Zr$_{2}$SrBaO$_{6}$ (#123) by r2SCANh -> calculated least direct gap 4.96 eV, calculated band gap with spin-orbit coupling 4.63 eV, density 5.78 g/cm³, energy above competing phases 24 meV/atom
Mg3TeO6 (R-3) by hybrid DFT (HSE06) -> calculated band gap 5.16 eV
delafossite GaCuO$_{2}$ (#166) by r2SCANh, of the electrons alone, at long wavelengths -> birefringence 0.282, refractive index 2.241
NiSO$_{4}$ (#63), temperature: 300 by hybrid DFT (HSE06) -> share of the heat-carrying phonons' scattering that is by four-phonon collisions at 300 K by the Boltzmann equation in HSE06 9.0 %, free path beyond which half of the heat is carried at 300 K by the Boltzmann equation in HSE06 20.3 nm
Ga$_{2}$Si$_{2}$O$_{7}$ (#14) by r2SCAN+rVV10 -> net magnetic moment 0.00 μB per atom
Al$_{5}$As$_{3}$Se$_{3}$ (#25), (121)-oriented surface by DFT (r2SCAN) -> surface energy 0.79 J/m²
InCo$_{2}$Nd$_{2}$ (#65) by r2SCAN, Reuss's bound at 300 K -> Reuss bulk modulus at 300 K by r2SCAN 62.3 GPa
Ce2CoSi2 (001) surface (C2/m) by DFT (r2SCAN) -> surface energy 0.99 J/m²
Ni2Mn3O8 (Pmn21) by r2SCAN+U -> density 5.25 g/cm³, energy above competing phases 35 meV/atom
Cu5Ge3 (P63/mcm) by r2SCAN+rVV10 -> density 8.03 g/cm³, energy above competing phases 212 meV/atom, cohesive energy 3.89 eV/atom, states at Fermi level 0.37 per eV per atom
In$_{9}$Ir$_{4}$La$_{11}$ (#65) by DFT (r2SCAN) -> density 8.25 g/cm³, energy above competing phases -22 meV/atom, cohesive energy 4.64 eV/atom, states at Fermi level 0.67 per eV per atom
Nd$_{4}$Na$_{5}$Ge$_{4}$O$_{16}$F (#82) by DD-r2SCANH (remark: 4f levels left out) -> excess of the least direct gap over the band gap by DD-r2SCANH 0.00 eV